Relaxed structures from a DFT study of these cases:
- a 2-atom Sb cluster on bare Si(100), with buckled dimers (p(2×2))
- a single Sb adatom on bare Si(100), with buckled dimers (p(2×2))
- a 3-atom Sb cluster on bare Si(100), with buckled dimers (p(2×2))
- a 4-atom Sb cluster on bare Si(100), with buckled dimers (p(2×2))
- a 5-atom Sb cluster on bare Si(100), with buckled dimers (p(2×2))
- a 6-atom Sb cluster on bare Si(100), with buckled dimers (p(2×2))

They can include metastable forms and reference structures, such as a clean host or a free molecule. Learned potentials proposed many of the starting structures, and made any amorphous part.

A slab (H16SbSi56, net moment 1 μB), relaxed in r2SCAN+rVV10 with the first 32 atoms held:
73
Lattice="10.8715 0 0 0 10.8715 0 0 0 27.7" pbc="T T F"
H 0.814 0.798 2.007
H 6.227 0.815 2
H 1.92 1.904 2.007
H 7.338 1.927 2
H 3.515 3.532 2.007
H 8.969 3.509 2
H 4.622 4.638 2.007
H 10.08 4.621 2
H 6.25 6.233 2.007
H 0.791 6.251 2
H 7.356 7.34 2.007
H 1.903 7.362 2
H 3.533 8.945 2
H 8.951 8.968 2.007
H 4.644 10.056 2
H 10.057 10.074 2.007
Si 0 0 2.928
Si 5.436 0 2.928
Si 2.718 2.718 2.928
Si 8.154 2.718 2.928
Si 0 5.436 2.928
Si 5.436 5.436 2.928
Si 2.718 8.154 2.928
Si 8.154 8.154 2.928
Si 4.077 1.359 4.287
Si 9.513 1.359 4.287
Si 1.359 4.077 4.287
Si 6.795 4.077 4.287
Si 4.077 6.795 4.287
Si 9.513 6.795 4.287
Si 1.359 9.513 4.287
Si 6.795 9.513 4.287
Si 8.146 0.013 5.641
Si 5.479 2.672 5.649
Si 10.845 2.748 5.64
Si 2.709 5.444 5.637
Si 8.14 5.433 5.637
Si 0.034 8.143 5.636
Si 5.395 8.189 5.646
Si 2.741 10.845 5.658
Si 1.358 1.375 6.927
Si 4.104 4.07 6.917
Si 6.758 6.809 6.933
Si 9.533 9.519 6.928
Si 9.47 4.08 7.043
Si 1.386 6.812 7.046
Si 6.822 1.327 7.096
Si 4.066 9.5 7.119
Si 2.831 2.629 8.237
Si 8.165 8.148 8.233
Si 0.035 0 8.268
Si 5.423 5.432 8.275
Si 10.819 5.49 8.357
Si 8.158 2.724 8.491
Si 2.727 8.102 8.534
Si 5.468 10.837 8.502
Si 1.389 4.048 9.498
Si 9.515 6.915 9.742
Si 9.611 1.334 9.785
Si 4.142 1.454 9.779
Si 6.647 4.038 9.759
Si 4.174 6.689 9.836
Si 6.799 9.328 9.775
Si 1.243 9.5 9.754
Si 7.463 6.086 10.475
Si 8.869 10.104 10.515
Si 2.305 0.43 10.801
Si 0.7 2.148 10.832
Si 3.379 4.657 10.815
Si 5.894 7.648 11.195
Si 10.464 8.55 11.183
Si 5.084 3.058 11.261
Sb 1.102 4.389 12.081

A slab (H16SbSi56, net moment 1 μB), relaxed in r2SCAN+rVV10 with the first 32 atoms held:
73
Lattice="10.8715 0 0 0 10.8715 0 0 0 27.7" pbc="T T F"
H 0.814 0.798 2.007
H 6.227 0.815 2
H 1.92 1.904 2.007
H 7.338 1.927 2
H 3.515 3.532 2.007
H 8.969 3.509 2
H 4.622 4.638 2.007
H 10.08 4.621 2
H 6.25 6.233 2.007
H 0.791 6.251 2
H 7.356 7.34 2.007
H 1.903 7.362 2
H 3.533 8.945 2
H 8.951 8.968 2.007
H 4.644 10.056 2
H 10.057 10.074 2.007
Si 0 0 2.928
Si 5.436 0 2.928
Si 2.718 2.718 2.928
Si 8.154 2.718 2.928
Si 0 5.436 2.928
Si 5.436 5.436 2.928
Si 2.718 8.154 2.928
Si 8.154 8.154 2.928
Si 4.077 1.359 4.287
Si 9.513 1.359 4.287
Si 1.359 4.077 4.287
Si 6.795 4.077 4.287
Si 4.077 6.795 4.287
Si 9.513 6.795 4.287
Si 1.359 9.513 4.287
Si 6.795 9.513 4.287
Si 8.143 0.013 5.64
Si 5.477 2.679 5.64
Si 10.825 2.764 5.646
Si 2.705 5.447 5.639
Si 8.167 5.423 5.648
Si 0.039 8.112 5.64
Si 5.399 8.191 5.646
Si 2.728 10.862 5.648
Si 1.336 1.383 6.907
Si 4.092 4.059 6.901
Si 6.78 6.81 6.914
Si 9.531 9.498 6.901
Si 6.819 1.347 7.086
Si 9.495 4.095 7.11
Si 1.371 6.771 7.086
Si 4.062 9.528 7.096
Si 2.723 2.716 8.232
Si 5.457 5.406 8.227
Si 8.184 8.134 8.227
Si 0.003 10.867 8.232
Si 5.433 0.019 8.488
Si 8.149 2.711 8.513
Si 0.008 5.441 8.513
Si 2.7 8.157 8.488
Si 4.149 6.725 9.716
Si 6.864 9.441 9.715
Si 9.674 1.367 9.768
Si 4.081 1.507 9.766
Si 1.351 3.915 9.768
Si 6.648 4.082 9.754
Si 9.508 6.941 9.753
Si 1.211 9.509 9.767
Si 2.022 0.696 10.49
Si 3.422 4.661 10.504
Si 8.928 10.168 10.504
Si 7.687 5.904 10.819
Si 6.018 7.572 10.847
Si 0.45 2.268 11.228
Si 5.026 3.136 11.222
Si 10.453 8.564 11.222
Sb 6.863 6.736 13.128

A slab (H16SbSi56, net moment 1 μB), relaxed in PBEsol with the first 32 atoms held:
73
Lattice="10.8715 0 0 0 10.8715 0 0 0 27.7" pbc="T T F"
H 0.814 0.798 2.007
H 6.227 0.815 2
H 1.92 1.904 2.007
H 7.338 1.927 2
H 3.515 3.532 2.007
H 8.969 3.509 2
H 4.622 4.638 2.007
H 10.08 4.621 2
H 6.25 6.233 2.007
H 0.791 6.251 2
H 7.356 7.34 2.007
H 1.903 7.362 2
H 3.533 8.945 2
H 8.951 8.968 2.007
H 4.644 10.056 2
H 10.057 10.074 2.007
Si 0 0 2.928
Si 5.436 0 2.928
Si 2.718 2.718 2.928
Si 8.154 2.718 2.928
Si 0 5.436 2.928
Si 5.436 5.436 2.928
Si 2.718 8.154 2.928
Si 8.154 8.154 2.928
Si 4.077 1.359 4.287
Si 9.513 1.359 4.287
Si 1.359 4.077 4.287
Si 6.795 4.077 4.287
Si 4.077 6.795 4.287
Si 9.513 6.795 4.287
Si 1.359 9.513 4.287
Si 6.795 9.513 4.287
Si 8.144 0.011 5.635
Si 5.48 2.678 5.636
Si 10.822 2.767 5.643
Si 2.707 5.446 5.635
Si 8.167 5.423 5.643
Si 0.041 8.11 5.637
Si 5.397 8.193 5.645
Si 2.727 10.863 5.643
Si 1.335 1.383 6.902
Si 4.093 4.059 6.898
Si 6.781 6.809 6.911
Si 9.531 9.496 6.898
Si 6.822 1.345 7.075
Si 9.492 4.098 7.102
Si 1.374 6.768 7.075
Si 4.058 9.532 7.088
Si 2.724 2.715 8.226
Si 5.458 5.409 8.227
Si 8.182 8.132 8.226
Si 0.003 10.866 8.226
Si 5.428 0.025 8.47
Si 8.15 2.707 8.496
Si 0.011 5.44 8.496
Si 2.693 8.162 8.47
Si 6.64 4.061 9.736
Si 4.138 6.731 9.694
Si 9.529 6.95 9.736
Si 6.86 9.452 9.694
Si 9.687 1.385 9.754
Si 4.094 1.518 9.756
Si 1.334 3.903 9.754
Si 1.2 9.495 9.756
Si 2.012 0.706 10.425
Si 3.426 4.642 10.437
Si 8.948 10.164 10.436
Si 7.695 5.895 10.767
Si 6.03 7.561 10.803
Si 0.454 2.265 11.238
Si 5.026 3.141 11.232
Si 10.448 8.564 11.232
Sb 6.872 6.721 13.072

A slab (H16SbSi56, net moment 1 μB), relaxed in rev-vdW-DF2 with the first 32 atoms held:
73
Lattice="10.8715 0 0 0 10.8715 0 0 0 27.7" pbc="T T F"
H 0.814 0.798 2.007
H 6.227 0.815 2
H 1.92 1.904 2.007
H 7.338 1.927 2
H 3.515 3.532 2.007
H 8.969 3.509 2
H 4.622 4.638 2.007
H 10.08 4.621 2
H 6.25 6.233 2.007
H 0.791 6.251 2
H 7.356 7.34 2.007
H 1.903 7.362 2
H 3.533 8.945 2
H 8.951 8.968 2.007
H 4.644 10.056 2
H 10.057 10.074 2.007
Si 0 0 2.928
Si 5.436 0 2.928
Si 2.718 2.718 2.928
Si 8.154 2.718 2.928
Si 0 5.436 2.928
Si 5.436 5.436 2.928
Si 2.718 8.154 2.928
Si 8.154 8.154 2.928
Si 4.077 1.359 4.287
Si 9.513 1.359 4.287
Si 1.359 4.077 4.287
Si 6.795 4.077 4.287
Si 4.077 6.795 4.287
Si 9.513 6.795 4.287
Si 1.359 9.513 4.287
Si 6.795 9.513 4.287
Si 8.144 0.012 5.648
Si 5.477 2.68 5.65
Si 2.706 5.446 5.648
Si 10.827 2.763 5.657
Si 8.167 5.423 5.658
Si 0.038 8.113 5.65
Si 5.401 8.189 5.657
Si 2.727 10.862 5.658
Si 1.338 1.381 6.932
Si 4.091 4.06 6.922
Si 6.782 6.808 6.937
Si 9.53 9.499 6.922
Si 6.82 1.346 7.099
Si 9.495 4.095 7.126
Si 1.372 6.769 7.099
Si 4.062 9.528 7.111
Si 2.725 2.716 8.265
Si 5.457 5.404 8.26
Si 8.186 8.132 8.26
Si 0.003 10.866 8.265
Si 5.432 0.021 8.508
Si 8.15 2.708 8.534
Si 0.011 5.44 8.534
Si 2.698 8.158 8.508
Si 4.141 6.726 9.749
Si 6.864 9.449 9.749
Si 9.677 1.375 9.808
Si 4.091 1.509 9.807
Si 1.343 3.913 9.808
Si 6.646 4.069 9.788
Si 9.521 6.944 9.788
Si 1.209 9.498 9.807
Si 2.024 0.695 10.533
Si 3.421 4.656 10.554
Si 8.934 10.169 10.553
Si 7.699 5.89 10.856
Si 6.022 7.568 10.879
Si 0.439 2.279 11.307
Si 5.045 3.122 11.305
Si 10.467 8.545 11.305
Sb 6.87 6.722 13.178

A slab (H16Sb2Si56), relaxed in r2SCAN+rVV10 with the first 32 atoms held:
74
Lattice="10.8715 0 0 0 10.8715 0 0 0 27.7" pbc="T T F"
H 0.814 0.798 2.007
H 6.227 0.815 2
H 1.92 1.904 2.007
H 7.338 1.927 2
H 3.515 3.532 2.007
H 8.969 3.509 2
H 4.622 4.638 2.007
H 10.08 4.621 2
H 6.25 6.233 2.007
H 0.791 6.251 2
H 7.356 7.34 2.007
H 1.903 7.362 2
H 3.533 8.945 2
H 8.951 8.968 2.007
H 4.644 10.056 2
H 10.057 10.074 2.007
Si 0 0 2.928
Si 5.436 0 2.928
Si 2.718 2.718 2.928
Si 8.154 2.718 2.928
Si 0 5.436 2.928
Si 5.436 5.436 2.928
Si 2.718 8.154 2.928
Si 8.154 8.154 2.928
Si 4.077 1.359 4.287
Si 9.513 1.359 4.287
Si 1.359 4.077 4.287
Si 6.795 4.077 4.287
Si 4.077 6.795 4.287
Si 9.513 6.795 4.287
Si 1.359 9.513 4.287
Si 6.795 9.513 4.287
Si 8.148 0.011 5.644
Si 5.472 2.685 5.641
Si 10.835 2.751 5.641
Si 8.16 5.425 5.644
Si 2.703 5.46 5.643
Si 0.04 8.125 5.645
Si 5.396 8.183 5.645
Si 2.733 10.848 5.643
Si 1.339 1.359 6.9
Si 4.097 4.077 6.9
Si 6.771 6.801 6.922
Si 9.536 9.507 6.923
Si 6.812 1.343 7.081
Si 9.495 4.093 7.08
Si 1.381 6.803 7.097
Si 4.055 9.505 7.097
Si 2.718 2.718 8.18
Si 8.154 8.154 8.235
Si 5.409 5.451 8.261
Si 0.028 10.857 8.261
Si 8.154 2.718 8.489
Si 10.848 5.465 8.468
Si 2.718 8.154 8.55
Si 5.46 10.842 8.468
Si 4.011 1.416 9.638
Si 1.425 4.02 9.638
Si 9.587 1.306 9.759
Si 6.721 4.131 9.759
Si 4.221 6.776 9.803
Si 9.517 6.953 9.774
Si 6.79 9.355 9.774
Si 1.216 9.532 9.803
Si 7.447 6.203 10.518
Si 8.861 10.105 10.518
Si 2.231 0.525 10.83
Si 0.592 2.214 10.834
Si 4.845 3.223 10.834
Si 3.205 4.912 10.83
Si 5.853 7.738 11.246
Si 10.455 8.57 11.244
Sb 1.714 1.684 13.137
Sb 3.722 3.752 13.136

A slab (H16Sb2Si56), relaxed in PBEsol with the first 32 atoms held:
74
Lattice="10.8715 0 0 0 10.8715 0 0 0 27.7" pbc="T T F"
H 0.814 0.798 2.007
H 6.227 0.815 2
H 1.92 1.904 2.007
H 7.338 1.927 2
H 3.515 3.532 2.007
H 8.969 3.509 2
H 4.622 4.638 2.007
H 10.08 4.621 2
H 6.25 6.233 2.007
H 0.791 6.251 2
H 7.356 7.34 2.007
H 1.903 7.362 2
H 3.533 8.945 2
H 8.951 8.968 2.007
H 4.644 10.056 2
H 10.057 10.074 2.007
Si 0 0 2.928
Si 5.436 0 2.928
Si 2.718 2.718 2.928
Si 8.154 2.718 2.928
Si 0 5.436 2.928
Si 5.436 5.436 2.928
Si 2.718 8.154 2.928
Si 8.154 8.154 2.928
Si 4.077 1.359 4.287
Si 9.513 1.359 4.287
Si 1.359 4.077 4.287
Si 6.795 4.077 4.287
Si 4.077 6.795 4.287
Si 9.513 6.795 4.287
Si 1.359 9.513 4.287
Si 6.795 9.513 4.287
Si 8.149 0.011 5.639
Si 5.472 2.685 5.638
Si 10.836 2.751 5.638
Si 8.159 5.426 5.639
Si 2.703 5.46 5.638
Si 0.042 8.124 5.642
Si 5.395 8.184 5.642
Si 2.733 10.848 5.638
Si 1.341 1.358 6.898
Si 4.095 4.079 6.898
Si 6.768 6.798 6.918
Si 9.539 9.51 6.918
Si 6.813 1.341 7.069
Si 9.495 4.095 7.069
Si 1.386 6.804 7.088
Si 4.051 9.503 7.088
Si 2.718 2.718 8.182
Si 8.154 8.154 8.224
Si 5.408 5.447 8.26
Si 0.028 10.861 8.26
Si 10.841 5.473 8.448
Si 5.466 10.834 8.448
Si 8.154 2.718 8.468
Si 2.718 8.154 8.54
Si 4.019 1.404 9.618
Si 1.417 4.032 9.618
Si 9.576 1.307 9.742
Si 6.731 4.13 9.742
Si 4.236 6.793 9.79
Si 9.532 6.968 9.758
Si 6.776 9.339 9.758
Si 1.2 9.515 9.79
Si 7.442 6.225 10.453
Si 8.865 10.083 10.453
Si 2.223 0.519 10.791
Si 0.592 2.212 10.801
Si 4.844 3.224 10.8
Si 3.213 4.918 10.791
Si 5.857 7.738 11.257
Si 10.451 8.57 11.257
Sb 1.722 1.69 13.099
Sb 3.714 3.746 13.099

A slab (H16Sb2Si56), relaxed in rev-vdW-DF2 with the first 32 atoms held:
74
Lattice="10.8715 0 0 0 10.8715 0 0 0 27.7" pbc="T T F"
H 0.814 0.798 2.007
H 6.227 0.815 2
H 1.92 1.904 2.007
H 7.338 1.927 2
H 3.515 3.532 2.007
H 8.969 3.509 2
H 4.622 4.638 2.007
H 10.08 4.621 2
H 6.25 6.233 2.007
H 0.791 6.251 2
H 7.356 7.34 2.007
H 1.903 7.362 2
H 3.533 8.945 2
H 8.951 8.968 2.007
H 4.644 10.056 2
H 10.057 10.074 2.007
Si 0 0 2.928
Si 5.436 0 2.928
Si 2.718 2.718 2.928
Si 8.154 2.718 2.928
Si 0 5.436 2.928
Si 5.436 5.436 2.928
Si 2.718 8.154 2.928
Si 8.154 8.154 2.928
Si 4.077 1.359 4.287
Si 9.513 1.359 4.287
Si 1.359 4.077 4.287
Si 6.795 4.077 4.287
Si 4.077 6.795 4.287
Si 9.513 6.795 4.287
Si 1.359 9.513 4.287
Si 6.795 9.513 4.287
Si 8.147 0.011 5.653
Si 5.471 2.687 5.652
Si 10.837 2.749 5.652
Si 8.16 5.425 5.653
Si 2.704 5.46 5.652
Si 0.039 8.126 5.656
Si 5.398 8.182 5.656
Si 2.732 10.848 5.652
Si 1.34 1.356 6.924
Si 4.096 4.08 6.924
Si 6.774 6.8 6.944
Si 9.534 9.508 6.944
Si 6.811 1.343 7.095
Si 9.497 4.094 7.095
Si 1.382 6.803 7.112
Si 4.054 9.504 7.112
Si 2.718 2.718 8.213
Si 5.411 5.452 8.294
Si 8.154 8.154 8.269
Si 0.025 10.856 8.294
Si 8.154 2.718 8.509
Si 10.846 5.468 8.491
Si 5.462 10.84 8.491
Si 2.718 8.154 8.573
Si 4.015 1.413 9.674
Si 1.421 4.023 9.674
Si 9.58 1.306 9.797
Si 6.728 4.13 9.797
Si 4.23 6.791 9.839
Si 9.527 6.956 9.813
Si 6.781 9.351 9.813
Si 1.206 9.517 9.839
Si 7.451 6.206 10.57
Si 8.856 10.102 10.57
Si 2.229 0.515 10.867
Si 0.583 2.22 10.887
Si 4.853 3.216 10.887
Si 3.207 4.922 10.866
Si 5.842 7.752 11.329
Si 10.465 8.556 11.328
Sb 1.712 1.675 13.205
Sb 3.724 3.762 13.204

A slab (H16Sb3Si56, net moment 1 μB), relaxed in r2SCAN+rVV10 with the first 32 atoms held:
75
Lattice="10.8715 0 0 0 10.8715 0 0 0 27.7" pbc="T T F"
H 0.814 0.798 2.007
H 6.227 0.815 2
H 1.92 1.904 2.007
H 7.338 1.927 2
H 3.515 3.532 2.007
H 8.969 3.509 2
H 4.622 4.638 2.007
H 10.08 4.621 2
H 6.25 6.233 2.007
H 0.791 6.251 2
H 7.356 7.34 2.007
H 1.903 7.362 2
H 3.533 8.945 2
H 8.951 8.968 2.007
H 4.644 10.056 2
H 10.057 10.074 2.007
Si 0 0 2.928
Si 5.436 0 2.928
Si 2.718 2.718 2.928
Si 8.154 2.718 2.928
Si 0 5.436 2.928
Si 5.436 5.436 2.928
Si 2.718 8.154 2.928
Si 8.154 8.154 2.928
Si 4.077 1.359 4.287
Si 9.513 1.359 4.287
Si 1.359 4.077 4.287
Si 6.795 4.077 4.287
Si 4.077 6.795 4.287
Si 9.513 6.795 4.287
Si 1.359 9.513 4.287
Si 6.795 9.513 4.287
Si 8.115 0.019 5.631
Si 10.83 2.783 5.638
Si 8.168 5.434 5.648
Si 0.043 8.102 5.633
Si 2.744 10.857 5.637
Si 5.454 2.683 5.653
Si 2.711 5.421 5.655
Si 5.426 8.186 5.654
Si 1.366 1.409 6.867
Si 9.492 9.473 6.853
Si 4.07 4.032 6.971
Si 6.811 6.814 6.954
Si 6.788 1.349 7.094
Si 9.501 4.125 7.105
Si 1.373 6.754 7.082
Si 4.089 9.53 7.083
Si 10.83 0.032 8.051
Si 2.706 2.657 8.328
Si 5.435 5.436 8.252
Si 8.194 8.17 8.294
Si 2.743 8.121 8.432
Si 8.133 2.752 8.464
Si 5.441 10.866 8.528
Si 0.003 5.46 8.554
Si 1.256 9.619 9.453
Si 9.581 1.274 9.584
Si 4.048 1.423 9.847
Si 1.36 3.958 9.831
Si 6.666 4.099 9.775
Si 4.213 6.791 9.776
Si 6.846 9.395 9.764
Si 9.552 6.968 9.892
Si 3.448 4.715 10.534
Si 7.449 6.171 10.543
Si 2.165 0.37 10.848
Si 0.475 2.049 10.93
Si 8.623 10.454 10.881
Si 10.477 8.928 10.973
Si 5.017 3.139 11.195
Si 5.876 7.746 11.184
Sb 1.231 9.858 12.954
Sb 8.107 0.677 13.147
Sb 10.79 1.517 13.46

A slab (H16Sb3Si56, net moment 1 μB), relaxed in r2SCAN+rVV10 with the first 32 atoms held:
75
Lattice="10.8715 0 0 0 10.8715 0 0 0 27.7" pbc="T T F"
H 0.814 0.798 2.007
H 6.227 0.815 2
H 1.92 1.904 2.007
H 7.338 1.927 2
H 3.515 3.532 2.007
H 8.969 3.509 2
H 4.622 4.638 2.007
H 10.08 4.621 2
H 6.25 6.233 2.007
H 0.791 6.251 2
H 7.356 7.34 2.007
H 1.903 7.362 2
H 3.533 8.945 2
H 8.951 8.968 2.007
H 4.644 10.056 2
H 10.057 10.074 2.007
Si 0 0 2.928
Si 5.436 0 2.928
Si 2.718 2.718 2.928
Si 8.154 2.718 2.928
Si 0 5.436 2.928
Si 5.436 5.436 2.928
Si 2.718 8.154 2.928
Si 8.154 8.154 2.928
Si 4.077 1.359 4.287
Si 9.513 1.359 4.287
Si 1.359 4.077 4.287
Si 6.795 4.077 4.287
Si 4.077 6.795 4.287
Si 9.513 6.795 4.287
Si 1.359 9.513 4.287
Si 6.795 9.513 4.287
Si 8.156 0.005 5.649
Si 5.465 2.685 5.633
Si 10.842 2.75 5.635
Si 8.155 5.43 5.647
Si 2.694 5.473 5.644
Si 0.041 8.125 5.646
Si 5.396 8.181 5.645
Si 2.738 10.84 5.648
Si 1.347 1.361 6.899
Si 4.087 4.084 6.886
Si 6.761 6.804 6.935
Si 9.551 9.502 6.94
Si 6.795 1.333 7.063
Si 9.512 4.102 7.065
Si 1.383 6.82 7.112
Si 4.052 9.484 7.108
Si 2.712 2.733 8.169
Si 8.153 8.154 8.25
Si 5.381 5.451 8.261
Si 0.061 10.854 8.276
Si 8.149 2.721 8.423
Si 10.857 5.472 8.471
Si 5.447 10.832 8.463
Si 2.72 8.152 8.598
Si 4.017 1.434 9.616
Si 1.428 4.031 9.649
Si 9.555 1.313 9.693
Si 6.736 4.122 9.69
Si 9.533 6.961 9.783
Si 6.774 9.348 9.781
Si 4.175 6.705 9.858
Si 1.269 9.593 9.871
Si 7.468 6.176 10.508
Si 8.836 10.133 10.512
Si 0.503 2.237 10.804
Si 2.246 0.642 10.938
Si 4.945 3.173 10.854
Si 3.219 4.805 10.955
Si 5.86 7.693 11.227
Si 10.446 8.613 11.235
Sb 5.213 2.641 13.393
Sb 2.713 1.306 13.458
Sb 2.808 4.214 13.513

A slab (H16Sb3Si56, net moment 1 μB), relaxed in r2SCAN+rVV10 with the first 32 atoms held:
75
Lattice="10.8715 0 0 0 10.8715 0 0 0 27.7" pbc="T T F"
H 0.814 0.798 2.007
H 6.227 0.815 2
H 1.92 1.904 2.007
H 7.338 1.927 2
H 3.515 3.532 2.007
H 8.969 3.509 2
H 4.622 4.638 2.007
H 10.08 4.621 2
H 6.25 6.233 2.007
H 0.791 6.251 2
H 7.356 7.34 2.007
H 1.903 7.362 2
H 3.533 8.945 2
H 8.951 8.968 2.007
H 4.644 10.056 2
H 10.057 10.074 2.007
Si 0 0 2.928
Si 5.436 0 2.928
Si 2.718 2.718 2.928
Si 8.154 2.718 2.928
Si 0 5.436 2.928
Si 5.436 5.436 2.928
Si 2.718 8.154 2.928
Si 8.154 8.154 2.928
Si 4.077 1.359 4.287
Si 9.513 1.359 4.287
Si 1.359 4.077 4.287
Si 6.795 4.077 4.287
Si 4.077 6.795 4.287
Si 9.513 6.795 4.287
Si 1.359 9.513 4.287
Si 6.795 9.513 4.287
Si 8.131 0.051 5.632
Si 8.176 5.386 5.632
Si 0.068 8.109 5.627
Si 5.368 8.198 5.627
Si 5.468 2.712 5.658
Si 10.84 2.724 5.658
Si 2.735 5.441 5.658
Si 2.701 10.867 5.658
Si 6.732 6.759 6.826
Si 9.576 9.549 6.826
Si 1.317 1.345 6.989
Si 4.12 4.091 6.989
Si 6.81 1.393 7.101
Si 9.498 4.043 7.101
Si 1.406 6.776 7.09
Si 4.03 9.532 7.09
Si 8.154 8.154 7.937
Si 2.718 2.718 8.268
Si 5.495 5.471 8.344
Si 10.813 10.836 8.344
Si 5.407 0.035 8.436
Si 0.029 5.401 8.436
Si 2.718 8.154 8.546
Si 8.154 2.718 8.589
Si 9.386 6.899 9.414
Si 6.921 9.409 9.414
Si 4.072 1.49 9.786
Si 1.364 3.946 9.786
Si 9.569 1.266 9.887
Si 6.739 4.17 9.887
Si 4.227 6.835 9.862
Si 1.21 9.472 9.862
Si 2.005 0.691 10.551
Si 3.431 4.745 10.551
Si 7.803 6.064 10.92
Si 6.14 7.802 10.926
Si 10.168 8.506 10.926
Si 8.505 10.244 10.92
Si 0.435 2.258 11.185
Si 5.001 3.178 11.185
Sb 9.684 6.614 12.742
Sb 6.624 9.694 12.742
Sb 8.153 8.153 14.544

A slab (H16Sb3Si56, net moment 1 μB), relaxed in PBEsol with the first 32 atoms held:
75
Lattice="10.8715 0 0 0 10.8715 0 0 0 27.7" pbc="T T F"
H 0.814 0.798 2.007
H 6.227 0.815 2
H 1.92 1.904 2.007
H 7.338 1.927 2
H 3.515 3.532 2.007
H 8.969 3.509 2
H 4.622 4.638 2.007
H 10.08 4.621 2
H 6.25 6.233 2.007
H 0.791 6.251 2
H 7.356 7.34 2.007
H 1.903 7.362 2
H 3.533 8.945 2
H 8.951 8.968 2.007
H 4.644 10.056 2
H 10.057 10.074 2.007
Si 0 0 2.928
Si 5.436 0 2.928
Si 2.718 2.718 2.928
Si 8.154 2.718 2.928
Si 0 5.436 2.928
Si 5.436 5.436 2.928
Si 2.718 8.154 2.928
Si 8.154 8.154 2.928
Si 4.077 1.359 4.287
Si 9.513 1.359 4.287
Si 1.359 4.077 4.287
Si 6.795 4.077 4.287
Si 4.077 6.795 4.287
Si 9.513 6.795 4.287
Si 1.359 9.513 4.287
Si 6.795 9.513 4.287
Si 8.114 0.021 5.627
Si 10.826 2.787 5.636
Si 8.167 5.435 5.644
Si 0.047 8.099 5.629
Si 2.744 10.857 5.633
Si 5.455 2.682 5.651
Si 2.714 5.418 5.651
Si 5.426 8.187 5.651
Si 9.49 9.468 6.842
Si 1.369 1.413 6.859
Si 4.066 4.025 6.971
Si 6.813 6.815 6.951
Si 6.787 1.346 7.086
Si 9.502 4.132 7.099
Si 1.375 6.75 7.073
Si 4.089 9.534 7.074
Si 10.828 0.033 8.035
Si 5.434 5.435 8.241
Si 2.699 2.656 8.332
Si 8.198 8.17 8.292
Si 8.131 2.755 8.443
Si 2.749 8.115 8.414
Si 0.003 5.467 8.543
Si 5.438 10.867 8.517
Si 1.263 9.617 9.428
Si 9.574 1.275 9.563
Si 6.831 9.386 9.75
Si 4.058 1.43 9.838
Si 1.351 3.963 9.822
Si 6.661 4.088 9.752
Si 4.223 6.799 9.759
Si 9.561 6.976 9.884
Si 3.467 4.7 10.468
Si 7.436 6.182 10.47
Si 2.164 0.378 10.822
Si 0.47 2.045 10.908
Si 10.472 8.949 10.945
Si 8.61 10.454 10.858
Si 5.031 3.134 11.197
Si 5.875 7.743 11.186
Sb 1.206 9.878 12.921
Sb 8.092 0.699 13.1
Sb 10.763 1.518 13.43

A slab (H16Sb3Si56, net moment 1 μB), relaxed in rev-vdW-DF2 with the first 32 atoms held:
75
Lattice="10.8715 0 0 0 10.8715 0 0 0 27.7" pbc="T T F"
H 0.814 0.798 2.007
H 6.227 0.815 2
H 1.92 1.904 2.007
H 7.338 1.927 2
H 3.515 3.532 2.007
H 8.969 3.509 2
H 4.622 4.638 2.007
H 10.08 4.621 2
H 6.25 6.233 2.007
H 0.791 6.251 2
H 7.356 7.34 2.007
H 1.903 7.362 2
H 3.533 8.945 2
H 8.951 8.968 2.007
H 4.644 10.056 2
H 10.057 10.074 2.007
Si 0 0 2.928
Si 5.436 0 2.928
Si 2.718 2.718 2.928
Si 8.154 2.718 2.928
Si 0 5.436 2.928
Si 5.436 5.436 2.928
Si 2.718 8.154 2.928
Si 8.154 8.154 2.928
Si 4.077 1.359 4.287
Si 9.513 1.359 4.287
Si 1.359 4.077 4.287
Si 6.795 4.077 4.287
Si 4.077 6.795 4.287
Si 9.513 6.795 4.287
Si 1.359 9.513 4.287
Si 6.795 9.513 4.287
Si 8.115 0.019 5.641
Si 10.831 2.783 5.649
Si 0.042 8.103 5.644
Si 2.743 10.858 5.646
Si 5.453 2.684 5.664
Si 2.712 5.42 5.664
Si 8.167 5.434 5.658
Si 5.428 8.185 5.664
Si 1.368 1.409 6.889
Si 9.489 9.472 6.875
Si 4.069 4.034 6.994
Si 6.812 6.811 6.977
Si 6.788 1.348 7.108
Si 9.502 4.127 7.122
Si 1.374 6.753 7.098
Si 4.089 9.531 7.097
Si 10.83 0.032 8.082
Si 5.434 5.437 8.286
Si 8.193 8.169 8.328
Si 2.707 2.657 8.362
Si 8.13 2.754 8.484
Si 2.745 8.119 8.455
Si 0.003 5.462 8.579
Si 5.441 10.866 8.55
Si 1.259 9.614 9.489
Si 9.576 1.277 9.619
Si 6.666 4.092 9.812
Si 4.215 6.8 9.817
Si 6.833 9.389 9.801
Si 4.061 1.427 9.885
Si 1.357 3.963 9.871
Si 9.555 6.965 9.934
Si 3.453 4.716 10.582
Si 7.442 6.172 10.591
Si 2.174 0.369 10.892
Si 8.609 10.458 10.927
Si 0.47 2.048 10.978
Si 10.478 8.933 11.023
Si 5.036 3.124 11.276
Si 5.86 7.761 11.268
Sb 1.235 9.853 13.025
Sb 8.075 0.691 13.203
Sb 10.774 1.528 13.524
